formula  symmetry  system  functional  remark  result
beta-Sn3N4  -  -  GGA-PBEsol  doubtful: it includes the strain energy of another functional's geometry  E_form 0.20 eV/atom
V2Ti3Ge3  P63/mcm, hexagonal  uniaxial [0001] strain of +0.8%  LDA (VWN)  -  DOS near E_F (about ±0.4 eV) 0.770 states/eV per atom